Calculated properties

hcp Cu (P63/mmc) by PBE → lattice parameter a 2.571 Å, lattice parameter c 4.195 Å, mass density 8.788 g/cm³, mean nearest-neighbour (NN) spacing 2.569 Å; vs lab value: Cu (fcc, Fm-3m): density = 8.93 g/cm³